DFT results

FeCoPt$_{2}$ in I4/mmm, no. 139 by r²SCAN with spin-orbit coupling, self-consistent -> magnetic anisotropy energy density K calculated self-consistently with r²SCAN 10.23 MJ/m³, magnetocrystalline anisotropy energy (MAE) per magnetic atom from self-consistent r²SCAN calculations 1.744 meV
ScTi$_{4}$CoPd$_{14}$ in P4/mmm, no. 123 by PBEsol -> rigidity modulus 99 GPa, Young's modulus E 254 GPa
HfInGa$_{2}$ in I4/mmm, no. 139 by r²SCAN -> calculated density 9.74 g/cm³, energy above the convex hull of competing phases 28 meV/atom, crystal binding energy relative to isolated atoms 3.96 eV/atom, Fermi-level density of states 0.26 per eV per atom
(110) BiO$_{2}$ surface in C2/c, no. 15 by r²SCAN (remark: may be polar) -> surface formation energy 1.06 J/m2
(0001) Rh$_{2}$S$_{3}$ surface in R-3, no. 148 by r²SCAN -> work function φ 5.28 eV
(01-1) Mn$_{2}$Fe$_{5}$ surface in P-1, no. 2 by r²SCAN -> surface formation energy 2.31 J/m2
Ca4MgO5 in R-3m by r²SCAN+U -> total magnetic moment per atom 0.00 μB per atom
MnAuSi$_{2}$ in P4/mmm, no. 123 by r²SCAN -> volume per atom 13.3 Å^3/atom